First-principles data

SrPdAl3 [I4mm], (100)-oriented surface, thickness t = 10.8 Å | r2SCAN (remark: doubtful) | density of states within about 0.2 eV of the Fermi energy: 0.518 states/eV per atom
Mg5Zr4 [I4/mmm], (110)-oriented surface, thickness t = 13.9 Å | HSE06 | density of states within about 0.2 eV of the Fermi energy: 0.782 states/eV per atom
ZrTe2 [C2/m], (100)-oriented surface, thickness t = 9.5 Å | HISS | density of states within about 0.2 eV of the Fermi energy: 0.290 states/eV per atom
NbPd7 [I4/mmm] | r2SCAN+SOC | density of states within about 0.2 eV of the Fermi energy: 0.468 states/eV per atom
Zr4CuAs [P4/mcc], (101)-oriented surface, thickness t = 8.3 Å | r2SCAN+SOC | density of states within about 0.2 eV of the Fermi energy: 0.977 states/eV per atom
AuIn4Sb [R-3m], (11-20)-oriented surface, thickness t = 9.2 Å | HSE06 (remark: doubtful) | density of states within about 0.2 eV of the Fermi energy: 0.278 states/eV per atom
PdAu4In [C2/m] | MVS | density of states within about 0.2 eV of the Fermi energy: 0.285 states/eV per atom
Cu2InSi [P21/m], (001)-oriented surface, thickness t = 12.5 Å | PBEsol | density of states within about 0.2 eV of the Fermi energy: 0.357 states/eV per atom
Ru2PtAg [R3m] | HSE06 | density of states within about 0.2 eV of the Fermi energy: 0.598 states/eV per atom | avg. Fermi velocity vF: 6.893 10⁵ m/s
V4AuAlC2 [P-6m2], (11-20)-oriented surface, thickness t = 4.3 Å | r2SCAN | density of states within about 0.2 eV of the Fermi energy: 0.541 states/eV per atom
Ca3Mg2Zn2, (100) film, about 11 Å thick (on the ordered crystal's own axes), with In for the outermost Mg | HSE06 | density of states within about 0.2 eV of the Fermi energy: 0.677 states/eV per atom
La5Ag4Sn [P4/mmm], (110)-oriented surface, thickness t = 10.5 Å | HSE06 | density of states within about 0.2 eV of the Fermi energy: 0.818 states/eV per atom
Sc2Rh4ZnSn [R-3m], (10-10)-oriented surface, thickness t = 6.4 Å | HSE06 | density of states within about 0.2 eV of the Fermi energy: 0.347 states/eV per atom
Hf3CoGe2 [Pnma], (001)-oriented surface, thickness t = 15.4 Å | PBEsol | density of states within about 0.2 eV of the Fermi energy: 0.760 states/eV per atom
LaRhPdSbAs [P4/nmm], (100)-oriented surface, thickness t = 8.9 Å | PBEsol | density of states within about 0.2 eV of the Fermi energy: 0.620 states/eV per atom
TiRh2Al3 [P4/mmm], (110) surface, 6.2 Å film | r2SCAN | density of states within about 0.2 eV of the Fermi energy: 0.778 states/eV per atom
Sc6Zr2O [C2/m] | r2SCAN | density of states within about 0.2 eV of the Fermi energy: 1.404 states/eV per atom
Nb8Pt [I4/mmm], (100)-oriented surface, thickness t = 9.7 Å | HSE06 | density of states within about 0.2 eV of the Fermi energy: 0.817 states/eV per atom
SrScPt2Zn [I-4m2], (100)-oriented surface, thickness t = 6.3 Å | HSE06 | density of states within about 0.2 eV of the Fermi energy: 0.327 states/eV per atom
Ti6NiAs2, (10-10) film, about 12 Å thick, orientation given in the ordered crystal's axes, with niobium in place of the outermost titanium | PBEsol | density of states within about 0.2 eV of the Fermi energy: 1.087 states/eV per atom
Ta5Mo4 [I4/mmm], (110) surface, 20.4 Å film | mBEEF | density of states within about 0.2 eV of the Fermi energy: 0.738 states/eV per atom
WRu2Al [Fm-3m], (110) surface, 4.3 Å film | vdW-DF-cx | density of states within about 0.2 eV of the Fermi energy: 0.554 states/eV per atom
MgScHfFe [P4mm], (110)-oriented surface, thickness t = 8.6 Å | PBEsol | density of states within about 0.2 eV of the Fermi energy: 0.752 states/eV per atom
In3SnBi [C2/m], (110) surface, 8.3 Å film | PBEsol | density of states within about 0.2 eV of the Fermi energy: 0.408 states/eV per atom
Nb [P63/mmc], (10-10) surface, 4.7 Å film | r2SCAN+rVV10 | density of states within about 0.2 eV of the Fermi energy: 1.548 states/eV per atom
RhPdAs, (10-10) film, about 11 Å thick, orientation given in the ordered crystal's axes, with nickel in place of the outermost palladium | PBEsol | density of states within about 0.2 eV of the Fermi energy: 0.441 states/eV per atom
Zr4RhGa [I422], (100)-oriented surface, thickness t = 9.9 Å | r2SCAN | density of states within about 0.2 eV of the Fermi energy: 0.957 states/eV per atom
LiO2 [Pa-3], (001)-oriented surface, thickness t = 12.0 Å | r2SCAN-L | density of states within about 0.2 eV of the Fermi energy: 0.373 states/eV per atom
Ta4Mn [I4/m], (110)-oriented surface, thickness t = 15.3 Å | MGGAC | density of states within about 0.2 eV of the Fermi energy: 0.706 states/eV per atom
La4InTe3 [I4/mmm] | HSE12 | density of states within about 0.2 eV of the Fermi energy: 0.286 states/eV per atom
V5Sb4 [I4/m] | r2SCAN | density of states within about 0.2 eV of the Fermi energy: 0.666 states/eV per atom
Mn2CoZn [P4mm], (110)-oriented surface, thickness t = 4.0 Å | v2-sregTM | density of states within about 0.2 eV of the Fermi energy: 1.008 states/eV per atom | spin polarisation in the vicinity of the Fermi level: -47.02 % | maximum site-projected spin moment: 3.499 μ_B